Formula  Symmetry  Case  Functional  Remark  Result
fragmentation of an isolated SiH$_{2}$(NSi$_{2}$H$_{6}$) molecule into SiH$_{2}$⁻ and NSi$_{2}$H$_{6}$ upon electron attachment  -  -  ωB97M-V//ωB97X-D3(BJ)  not checked against measurements  thermochemical threshold energy at 0 K 2.62 eV
F$_{2}$ on trimethylsilylated α-cristobalite SiO$_{2}$(101) (2.4 OSiMe3 and 2.4 OH per nm²)  -  molecularly adsorbed at 0.61 per nm²  RPBE-D3//r2SCAN+rVV10  not checked against measurements; one of several forms of this termination; at best metastable, as a reacted form is lower in r2SCAN+rVV10  adsorption energy (negative if bound) -0.15 eV
amorphous Ga$_{2}$O$_{3}$ containing an H_i defect  -  sample #3, 180 atoms  DFT (r2SCAN)  a learned potential made the glass; not checked against measurements; the RPA puts such levels lower in energy  transition level below conduction band (+1/-1, between each charge's most stable site, counting only the hydride at -1) -0.50 eV; transition level below conduction band (+1/-1, between each charge's most stable site) -0.37 eV
decomposition of surface-bound Co(CH$_{2}$CHCH$_{2}$)(CO) to surface-bound Co(CH$_{2}$CHCH$_{2}$) and CO on silicon-terminated CoSi$_{2}$(111)  -  -  r2SCAN+rVV10//rev-vdW-DF2  this method puts whole depositions too far uphill  reaction energy (each species adsorbed separately) -0.45 eV
amorphous form of InGaZnO$_{4}$  -  Ga atom (neighbours O at 1.82, 1.83 and 1.84 Å; H at 1.60 Å; nearest metal Ga at 2.84 Å; 1.6 Å from the defect) at an O vacancy holding one H (charge -1; as H on metal; the missing O was bonded to 1 Ga and 2 Zn; nearest metals Zn at 1.9 Å, Ga at 2.0 Å, Zn at 2.1 Å, Ga at 2.6 Å and Zn at 2.9 Å)  HSE06 ΔSCF on r2SCAN geometries  not checked against measurements; a learned potential made the glass; metals trap two of the electrons, and in HSE06 such forms are almost never as stable as charge +1; includes a lasting rearrangement of the glass; without the cell's charged background, about 0.2 eV higher per unit of positive charge  core-level Ga 2p binding-energy shift (relative to its element's mean in the defect-free film) -0.08 eV
Si(100)-(2×1) with two H per dimer, one on each dimer atom  -  Ge2H6 adsorbed, 1.18 nm² surface unit cell, gas-phase pressure of 10 Pa  transition-state theory on optB88-vdW//r2SCAN+rVV10  not checked against measurements  log10 of the equilibrium fractional coverage by the intact molecule, ignoring reactions (250 °C) -8.2
the gas-phase addition MoO2I2 + SiH2Cl2 → MoO(SiH2ClO)ClI2  -  -  transition-state theory with Eckart tunneling on ωB97M-V//ωB97X-D3(BJ)  not checked against measurements; may be far slower at low pressure  log10 of the reaction probability per collision (100 °C, high-pressure limit) -17.0; log10 of the reaction probability per collision (200 °C, high-pressure limit) -14.7; log10 of the reaction probability per collision (300 °C, high-pressure limit) -13.2; log10 of the reaction probability per collision (400 °C, high-pressure limit) -12.1
splitting of adsorbed CH$_{3}$CH$_{2}$CH$_{2}$ into adsorbed CH$_{3}$CH$_{2}$CH and one hydrogen adatom on the nitrogen-terminated (10$\bar{1}$1) plane of epsilon-phase TaN  -  -  harmonic transition-state theory on r2SCAN+rVV10//rev-vdW-DF2  the same calculation in rev-vdW-DF2 missed its lab check on barriers  log10 of the forward rate constant in s⁻¹ (200 °C) 5.2; log10 of the forward rate constant in s⁻¹ (300 °C) 6.6; log10 of the forward rate constant in s⁻¹ (400 °C) 7.6; log10 of the backward rate constant in s⁻¹ (300 °C, per site at unit coverages) 0.6
amorphous Si3N4 with 4.3 NH2 and 4.3 NH per nm², carrying the product of Mo(CO)6 → Mo(CO)5* + CO  -  reaction Mo(CO)5* + H2 → Mo(CO)4(H2)* + CO, 1.16 nm² supercell  r2SCAN+rVV10  one patch of a glass that a learned potential made; the slab has a lower form  Mo-H distance at the transition state (a bond that the reaction forms) 2.67 Å; Mo-C distance at the transition state (a bond that the reaction breaks) 3.23 Å; lower bound on the transition state's imaginary frequency 153 cm-1
AlAs(001)-β2(2×4), clean  -  reaction 2 As (top layer) → As2(g) + a dimer vacancy (desorption of a group V dimer) at the two atoms of one dimer (bare As and bare As), first-layer dimer, supercell area 2.57 nm²  ωB97M-V//r2SCAN+rVV10  not checked against measurements; for the first to leave a perfect terrace  reaction energy (to the separated products) 4.26 eV
3C-CSi  #216  sodium-on-carbon substitution  r2SCAN with HSE06 band edges  an unsure finite-size correction  transition level above valence band (+3/+2) 1.07 eV; transition level below conduction band (+3/+2) 1.16 eV
N_O defect in a-In-Ga-Zn-O with a cation ratio of In:Ga:Zn = 2:1:2  -  oxygen site, original nearest neighbors: Ga 1.80 Å, Zn 1.96 Å, In 2.10 Å  DD-PBE0  a learned potential made the glass; not checked against measurements, and a related check on crystals missed; a single hole may be bound too weakly; one site in one model  transition level below conduction band (+1/0) 1.58 eV; transition level below conduction band (0/-1) 0.85 eV; transition level above valence band (+1/0) 1.52 eV; transition level above valence band (0/-1) 2.25 eV
aqueous [Fe(NH2OH)(H2O)5]²⁺  -  octahedral, quintet, ligand bound by 1 O on N, protonated at amine N; ligand, in any protonation state: hydroxylamine  B3LYP-D4/C-PCM with no outer waters  -  bond length from Fe to the ligand's O on N 2.026 Å; shortest bond length from Fe to water 2.167 Å; longest bond length from Fe to water 2.208 Å
amorphous In-Ga-O with In:Ga = 1:5  -  In atom (neighbours O at 2.04, 2.08, 2.10, 2.18 and 2.19 Å; nearest metal Ga at 2.99 Å; 4.67 Å from the defect) at an O vacancy holding one H (charge 0; as H on metal; the missing O was bonded to 1 In and 2 Ga; nearest metals Ga at 1.8 Å, Ga at 2.0 Å, In at 2.1 Å, Ga at 3.6 Å and Ga at 3.6 Å)  HSE06 on r2SCAN geometries  a learned potential made the glass; it may ionize in a larger cell; this form is never the stable one in HSE06  net s spin on the atom (in its PAW sphere) 0.006 electrons; net p spin on the atom (in its PAW sphere) 0.000 electrons; net d spin on the atom (in its PAW sphere) 0.000 electrons
pristine Mo(110)  -  reaction [C5H7O2]* + Mo(PhEt)2 → [C5H7O2]Mo(PhEt)* + PhEt (Mo(PhEt)2 = bis(ethylbenzene)molybdenum) at a full inhibitor layer of acetylacetone (enol) (bound by Hacac → C5H7O2* + ½ H2; 3.3 per nm²), 1.54 nm² surface unit cell, gas-phase pressure of 10 Pa  transition-state theory on optB88-vdW//r2SCAN+rVV10  not checked against measurements; from a constrained structure, not a true saddle; the true top may be higher; with estimated vibrations  Arrhenius activation energy of the reaction from the adsorbed state (250 °C) 1.34 eV; log10 of the rate constant of the reaction from the adsorbed state in s⁻¹ (250 °C) -0.4; log10 of the reaction probability per collision (250 °C) -15.9
pristine W(110)  -  Si2Cl6 adsorbed, 1.13 nm² supercell  r2SCAN+rVV10  a lower, reacted state exists  change in the cell's dipole moment on adsorption (positive if its positive end points outward) 0.68 e Å; change in work function on adsorption -1.09 eV; zero-point correction to the adsorption energy 0.00 eV; harmonic entropy of adsorption (250 °C, 1 bar) -175 J/(mol K)
gaseous OsI4  -  name: osmium tetraiodide  PBE0-D3(BJ)//ωB97X-D3(BJ)  not checked against measurements; probably a little low, as the bonds to iodine come out too short  vertical electron affinity 2.65 eV; anion vertical detachment energy 3.75 eV
crystalline InGaZnO$_{4}$ (R3m) at a substitutional Tl doping level of 3.1×10²¹/cm³ (Ga-site fraction 25%)  -  crystal with separate Ga and Zn layers, neutral dopants in a periodic supercell, undoped r2SCAN lattice parameters, without SOC  LAK on r2SCAN geometries  not checked against measurements  shift of the valence band edge on doping (aligned at the host's cores) 0.029 eV; spectral weight kept by the valence band edge 94 %; share of the valence band edge on Tl 0.3 %; shift of the conduction band edge on doping (aligned at the host's cores) -0.347 eV; spectral weight kept by the conduction band edge 95 %; share of the conduction band edge on Tl 15 %
amorphous SiBCN with 8% H (modelled as Si28B24N54C8H10)  -  one CH4 molecule, at one cell's lowest site, centred 3.09 Å from the nearest atom of the undisturbed glass, closest contact H to H 2.58 Å  r2SCAN on r2SCAN+rVV10 geometries  not checked against measurements; the glass is a bond-switching model; for the intact gas, which may also react with the glass  solution energy (from the free gas, negative if bound) -0.15 eV
amorphous HfO$_{2}$ with 6.7 OH/nm²  -  reaction C3H7Cl2Si* + H2O → C3H8Cl2OSi + H* at a full inhibitor layer of trichloro(propyl)silane (bound by Si(nPr)Cl3 + H* → SiC3H7Cl2* + HCl; 2.5 per nm²), 1.19 nm² surface unit cell, gas-phase pressure of 10 Pa  transition-state theory on HSE06-D3(BJ)//r2SCAN+rVV10  r2SCAN+rVV10 missed its lab check on layers' densities and losses; a higher saddle may lie on the way; a lower path may exist; one patch of a glass that a learned potential made; other bonds change too; with estimated vibrations  log10 of the rate constant of the reaction from the adsorbed state in s⁻¹ (250 °C) -3.2
amorphous In-Ga-O with In:Ga = 3:1  -  H atom (neighbours Ga at 1.66 Å (which has 3 O), In at 1.96 Å (5 O); nearest O at 2.71 and 2.72 Å) at an O vacancy holding one H (charge 0; as H on metal; the missing O was bonded to 2 In and 2 Ga; nearest metals Ga at 2.0 Å, In at 2.3 Å, Ga at 2.4 Å, In at 2.4 Å and Ga at 3.4 Å)  LAK on r2SCAN geometries  not checked against measurements; a learned potential made the glass; it may ionize in a larger cell; this form is never the stable one in HSE06  isotropic ¹H hyperfine coupling 1.7 MHz; principal ¹H hyperfine value (smallest in size) 1.0 MHz; principal ¹H hyperfine value (middle in size) 1.2 MHz; principal ¹H hyperfine value (largest in size) 3.0 MHz
interstitial B at the coincidence interface of Si-terminated CoSi2(111) with two sheets of graphene  -  one solute in every 1.10 nm², 3:7 surface cells coincident, 10.9° twist, graphene lattice strained by 0.1% and 0.1%  RPBE+D4  not checked against measurements; an idealized interface, with no sites tried inside the graphene  segregation energy from an interstitial site in bulk CoSi2 (negative if bound) (most stable site) -1.74 eV
t-ZrO$_{2}$(100) (space group P42/nmc) between Si-terminated CoSi$_{2}$(001) electrodes in short circuit  -  8 cation planes thick, clamped to the polar phase's lattice, pseudocubic indices, fourfold axis in the plane along the polar phase's long axis, fluorite-type CoSi2 strained to fit the film, abrupt single-domain model, at the wider of its two interfaces  r2SCAN+rVV10  not checked against measurements; the film's middle turned polar; the film reconstructed here  distance from the film's outermost cations to the electrode's first plane 2.48 Å; buckling of the electrode's first plane 0.11 Å; Bader charge of the nearer half of the electrode 2.80 e/nm²; mean Bader charge of the film's outermost O -1.49 e; greatest height of the film's O beyond its outermost cations 0.86 Å
Zr3O  R-3c  r2SCAN structure  PBEsol + Boltzmann transport with a constant relaxation time  the same calculation in r2SCAN missed its lab check on Hall coefficients for a constant mean free path; a component's sign depends on the scattering that is assumed; so anisotropic that a polycrystal's value can lie far from the mean  ordinary weak-field Hall coefficient at 295 K (negative if electron-like) (field along a) -12.2 ×10⁻¹⁰ m³/C; ordinary weak-field Hall coefficient at 295 K (negative if electron-like) (field along c) -8.19 ×10⁻¹⁰ m³/C; ordinary weak-field Hall coefficient at 295 K (negative if electron-like) (averaged over directions) -10.9 ×10⁻¹⁰ m³/C